First-principles data

aqueous [Zr(C3H3O4)(OH)(H2O)4]²⁺, pentagonal bipyramidal, singlet, ligand bound by 2 carboxyl O, protonated at carboxyl O; ligand, in any protonation state: malonate by B3LYP-D4/C-PCM with 12 explicit outer waters => average Zr–O(carboxyl) bond length 2.172 Å, average zirconium–hydroxide bond distance 1.983 Å, mean zirconium–oxygen distance for inner-sphere water ligands 2.240 Å, number of solute–H···OH₂ hydrogen bonds to the outer waters 10, number of H-bonds accepted by the solute from the outer waters 3